| Crystal | Symmetry | Theory | Field gradient Vzz (Ni) [×10²¹ V/m²] | Field gradient's asymmetry (Ni) | Quadrupole coupling size (Ni) [MHz] | Highest NQR line (Ni) [MHz] | Field gradient Vzz (Zn) [×10²¹ V/m²] |
|---|---|---|---|---|---|---|---|
| tetragonal ZnPd₉Ni₂ | P4/mmm | DFT (r2SCAN) | 1.95 | 0.00 | 7.64 | 3.82 | 0.03 |